First-principles data

Formula  Space group  System  Method  Remark  Result
B2 WMo  Pm-3m  -  SevenNet-l3i5 (machine-learned potential)  -  relative energy E_rel (reference: Ama2 structure) 6.58 meV/atom
rhombohedral Al2GaO6Sc  No. 146  under biaxial strain of -0.75% in the (0001) plane  GGA-PBEsol  -  average volume per atom 9.5 Å³ per atom
orthorhombic SiTi  No. 65  [001] axis strained uniaxially by -0.8%  LDA  without LO-TO splitting  highest optical phonon frequency at Γ 380 1/cm
tetragonal Ba2O6SnZr  No. 123  under biaxial strain of -2.4% in the (110) plane  SevenNet-0 (machine-learned potential)  -  average volume per atom 14.6 Å³ per atom
CoTe2  -  nanosheet, ε_biax = +1% in plane  GGA-PBE  -  mean nearest-neighbour distance 2.555 Å; thickness d from the bottommost to the topmost atom 2.874 Å; minimum first-shell distance around Te 2.555 Å; longest Te–neighbour distance in the first coordination sphere 2.555 Å
monoclinic SSe2Sn6Te3  No. 12  -  HSE  doubtful: the step to a band edge, which was taken from another method's bands, may not hold here  calculated bandgap 0.00 eV
orthorhombic AlIn2N2Sb  No. 44  -  AM05  -  formation enthalpy -0.06 eV per atom
hexagonal AlC2GeSc4  No. 187  -  SevenNet-l3i5 (machine-learned potential)  -  average volume per atom 17.2 Å³ per atom
trigonal Co4FeMnNi2  No. 156  under biaxial strain of +2% in the (0001) plane  GGA-PBEsol  -  DOS within ~0.2 eV of EF 1.138 states/eV per atom; spin polarization near the Fermi level -31.95 %; maximum local spin moment 2.397 Bohr magnetons; E_strain 12.36 meV/atom; ⟨σ∥⟩ (tension positive) 8.935 GPa
monoclinic GeHfO8Si2  No. 6  -  PBE0@PBE  -  calculated bandgap 4.60 eV
rhombohedral In3N7Sc4  No. 160  -  vdW-DF  -  average volume per atom 12.6 Å³ per atom
monoclinic Al2AsP  No. 8  at the lattice parameters of Ga2PAs  PBE+D3(BJ)  doubtful  average electron effective mass 0.31 m0
ZnCr2O4  Fd-3m  -1.2% biaxial strain in the (001) plane  LDA+U  not the ground state  magnetization M 0.86 μB/atom
rhombohedral CdHgSeTe  No. 160  -  GGA-PBE  -  average volume per atom 33.8 Å³ per atom
rock-salt TiN  Fm-3m  +1.5% uniaxial strain along [110]  MEAM (force field)  without LO-TO splitting  highest optical phonon frequency at Γ 485 1/cm
tetragonal CuGeInS4  No. 82  under biaxial strain of +1.2% in the (001) plane  LDA  -  average electron effective mass 0.19 m0